Simulation summary

molybdenum carbide (MoC) (No. 187), Bi diffusing by the vacancy mechanism, on the Mo sublattice, in a pair with one Mo vacancy | PBEsol on r²SCAN geometries (remark: not checked against measurements; activation energies built on it missed their lab check) | Em (3D) 3.89 eV | highest transition-state energy among the impurity hops, referenced to the ground-state impurity–vacancy complex 1.68 eV
diffusion of the pair of substitutional P and a vacancy on Al sites along the Σ5 (310)[001] symmetric tilt grain boundary in L12 Al3Sc | DFT-PBEsol (remark: not checked against measurements) | energy barrier to migration along [001] 1.80 eV | energy barrier to migration along [1-30] 1.82 eV | lowest-direction migration energy relative to bulk 0.66 eV | migration barrier in the easiest direction minus the bulk's, plus the segregation energy -1.30 eV
NiAl intermetallic (No. 221), Cd diffusing by the vacancy mechanism, on the Ni sublattice, in a pair with one Ni vacancy | PBEsol on r²SCAN geometries (remark: not checked against measurements; an upper bound; activation energies built on it missed their lab check) | Em (3D) 2.65 eV | highest transition-state energy among the impurity hops, referenced to the ground-state impurity–vacancy complex 1.25 eV
diffusion of the pair of substitutional S and a vacancy on Ti sites along the (011) twin boundary in C54 TiSi2, with a the shortest axis and c the longest | DFT-PBEsol (remark: not checked against measurements; a path might leave an antisite behind) | energy barrier to migration along [100] 3.38 eV | energy barrier to migration along [01-1] 2.82 eV